Computed values

Compound & Case & Functional & Remark & Result \\
\hline
H-terminated 4H-SiC(0001) (one H per surface Si atom) & etch step (*C)SiF3 + HF(g) + H2O(g) → *CH + H2O(g) + SiF4(g) (HF breaking the last Si-C back bond, with H2O as the proton's relay; once the site has reacted with 2 HF), simulation cell of 0.98 nm² & r2SCAN+rVV10 & on the hexagonally stacked one of this polytype's two terraces; the saddle covers only a later part of the step & zero-point vibrational energy (ZPVE) correction to the barrier height from the adsorbed state 0.01 eV; ΔZPE (separated reactants → TS) 0.15 eV \\
(011̄2) surface of InF₃ & ligand transfer F* + SiCl(CH3)3 → Cl* + SiF(CH3)3, which hands Cl to a top In atom (originally bonded to 6 F), surface area of 1.17 nm² per cell & r2SCAN+rVV10 & - & ΔE_ZPE for the barrier measured from the adsorbed state -0.01 eV; ΔZPE of the transition state relative to the separated reactants -0.01 eV; ZPE correction to the adsorption energy before reaction 0 eV; zero-point energy correction to the reaction energy, from separated reactants to separated products 0.01 eV \\
Y₂O₃ (bixbyite), (111) surface, no adsorbates & ligand transfer O* + SO2Cl2 → O-SO2Cl* + Cl*, which hands Cl to a top Y atom (originally bonded to 5 O), surface area of 1.94 nm² per cell & r2SCAN+rVV10 & the saddle covers only a later part of the step & ΔE_ZPE for the barrier measured from the adsorbed state -0.01 eV; ΔZPE of the transition state relative to the separated reactants 0.03 eV \\
β-Ga₂O₃(010), hydroxylated, terminal OH 5.8 nm⁻², bridging OH 5.8 nm⁻² & reaction O-Sn(iPr)(NMe2)2* + H2O → O-Sn(iPr)(NMe2)(OH)* + HNMe2 (co-reactant's ligand exchange; following O-H* + Sn(iPr)(NMe2)3 → O-Sn(iPr)(NMe2)2* + HNMe2; the grafted Sn is bonded to one O and two OH of the surface), A = 1.37 nm² per surface cell & r2SCAN+rVV10 & the reference surface relaxed to a lower form & ZPE(TS) − ZPE(adsorbed state) -0.12 eV; ZPE(TS) − ZPE(separated reactants) 0.02 eV; ZPE correction to the adsorption energy of the unreacted adsorbed state 0.14 eV \\
α-cristobalite SiO₂(101) surface with 4.9 single silanol groups/nm² & reaction O-SiH3* + iPrOH → O-SiH2(OiPr)* + H2 (co-reactant's ligand exchange; following O-H* + SiH3(NiPr2) → O-SiH3* + HNiPr2; the grafted Si is bonded to one O of the surface), in-plane supercell area of 1.63 nm² & r2SCAN+rVV10 & - & ZPE contribution to Ea (from the adsorbed state) -0.13 eV; ΔZPE (separated reactants → transition state) -0.07 eV; ZPE correction to the pre-reaction adsorption energy 0.06 eV; zero-point energy correction to the reaction energy (separated reactants to separated products) -0.16 eV \\
+1.5% biaxially strained clean GaN(101̄0) & reaction NH3(g) → NH2* + H* (dissociative adsorption; NH2 goes to the Ga atom and H to the N atom) at two bonded surface atoms (bare Ga and bare N), A = 1.35 nm² per surface cell & r2SCAN+rVV10 & - & ZPE(TS) − ZPE(adsorbed state) -0.14 eV; ZPE(TS) − ZPE(separated reactants) -0.02 eV; ZPE correction to the adsorption energy of the unreacted adsorbed state 0.12 eV; ZPE correction to the reaction energy, separated reactants → product 0.07 eV \\
Ge(100)-(2×1):Br with one Br per dimer atom & etch step Br2(g) → Br (on a further Ge) + Br (on the site's neighbour Ge and the site's own Ge), with the surface's Ge-Ge (the named bond) parted (the first reaction of Br2 near the Ge-Ge back bond of (*Ge)2(*GeBr)GeBr), simulation cell of 1.28 nm² & r2SCAN+rVV10 & - & zero-point vibrational energy (ZPVE) correction to the barrier height from the adsorbed state -0.01 eV; ΔZPE (separated reactants → TS) 0.00 eV; zero-point energy correction to the adsorption energy prior to reaction 0.01 eV; zero-point energy correction to the reaction energy relative to the separated reactants 0.02 eV \\
otherwise clean c(4×4)α-reconstructed GaAs(001) & reaction H2(g) + Cl* → H* + HCl(g) (exchange with a surface group; the molecule's H atom bonds to the surface group's Cl atom, and the rest of the molecule stays on the surface) at a surface Ga atom, one neighbouring As carries H, the dimer sits mid-block, 1.28 nm² cell & r2SCAN+rVV10 & - & ZPE(TS) − ZPE(adsorbed state) -0.02 eV; ZPE(TS) − ZPE(separated reactants) 0.05 eV; ZPE correction to the adsorption energy of the unreacted adsorbed state 0.07 eV; zero-point energy correction to the reaction energy from the separated reactants to the separated products 0.06 eV \\